compound; case; method; remark; result
Al2O3 glass; reaction Al-O + HBr → Al-Br + H-O of one molecule with one Al-O bond, single representative site, initially r(Al–O) = 1.74 Å, 4 O on the attacked Al, 3 Al on the leaving O, angles to the bond 114°/116°, final state (FS); r2SCAN+rVV10; "a learned potential made the glass; other bonds change too; the attacked bond doesn't fully break"; "distance between the attacked Al and the leaving O 1.86 Å; Al(attacked)–Br(molecule) distance 2.46 Å; distance between the attacking molecule's bromine and the transferring hydrogen 4.50 Å; r(leaving O···transferred H) 0.98 Å"
clean (110)-oriented RuAl surface; "Cl atom (bonded to Si, and to Ru of the surface; one of 2 alike) of intact adsorbed SiCl4, θ = 1.00 nm⁻²"; r2SCAN ΔSCF on r2SCAN+rVV10 geometries; "its lab check passed, but had no case like this; at best metastable, as a reacted form is lower"; Cl 2p3/2 binding energy (referenced to the Fermi level, calibrated to one measured line) 200.73 eV
Si(111) slab with every first-layer Si singly terminated by H; "C atom (in C5H3F6O2; bonded to 2 C and O) of reacted hexafluoroacetylacetone (enol) (turned into C5H3F6O2 (with H from the slab, on Si)), θ = 0.87 nm⁻²"; r2SCAN on r2SCAN+rVV10 geometries; other products may be lower; "Bader effective charge of carbon in the ground state 0.41 e; Bader charge of C with the core hole (hole charge included) -0.54 e; Bader electron gain ΔN of the adsorbate in response to core ionization (overestimates the transferred charge) 0.12"
HF2⁻ attack on SiH2(GeH3)–H (molecular model of SiGe) in water with rupture of the Si–H bond; with 3 extra explicit water molecules and 1 M etchant, via an associative route; ωB97M-V/C-PCM//B3LYP-D4; this method missed its lab check; "ΔG‡(25 °C, largest rise from reactants or any earlier minimum) 76.4 kJ mol⁻¹; common logarithm of the transition-state theory (TST) rate per bond per second in 1 molar etchant at 25 °C -0.6"
Ti vacancy in a stack of amorphous HfO2 between Ti3AlC(001) electrodes; on a site coordinated to 4 Al + 1 C + 1 O in the electrode plane adjoining interface 1, at an areal concentration of 7.2×10¹³ cm⁻²; DFT-r2SCAN; one site in one model; minimum C–Al separation across the vacancy 3.49 Å
InGaZnO4 in the amorphous phase; "O atom (bonded to 1 In and 2 Ga; 2.93 Å from the defect) at interstitial H (charge +1; as a hydroxyl; nearest metals In at 2.3 Å, Ga at 2.4 Å, In at 2.5 Å, Ga at 2.6 Å and Ga at 2.9 Å)"; DFT-r2SCAN; "not checked against measurements; a learned potential made the glass; without the cell's charged background, about 0.2 eV higher per unit of positive charge; with the core hole its sign may differ"; "initial-state ΔBE(O 1s) vs. the O mean in the defect-free film -0.06 eV; ΔEB(O 1s, initial state) with respect to the same site in the defect-free cell 0.04 eV"
clean (110)-oriented NiAl surface; Cl atom (bonded to Al and 2 Ni of the surface) of reacted SnCl4 (split into Cl3Sn (on Al and Ni) and Cl (on Al and Ni)), θ = 1.08 nm⁻²; r2SCAN ΔSCF on r2SCAN+rVV10 geometries; "its lab check passed, but had no case like this; other products may be lower"; Cl 2p3/2 binding energy (referenced to the Fermi level, calibrated to one measured line) 198.87 eV
the gas-phase abstraction CoCl2 + H → CoCl + HCl; -; transition-state theory with Eckart tunneling on CCSD(T)//ωB97X-D3(BJ); "not checked against measurements; in ωB97M-V at 300 °C it's limited by collisions, so only an upper bound; overstated, as the saddle lies below the reactants; its basis overbinds saddles with such heavy atoms, so the barrier is probably too low"; "log10 of the high-pressure-limit rate constant (cm³ molecule⁻¹ s⁻¹) at 100 °C -8.7; log10 of the high-pressure-limit rate constant (cm³ molecule⁻¹ s⁻¹) at 200 °C -8.6; log10 of the high-pressure-limit rate constant (cm³ molecule⁻¹ s⁻¹) at 300 °C -8.6; log10 of the high-pressure-limit rate constant (cm³ molecule⁻¹ s⁻¹) at 400 °C -8.5"